Calculated properties

* orthorhombic Ac3Pt4Ga4 (Immm, no. 71): DFT (r2SCAN) heat of formation -1.07 eV/atom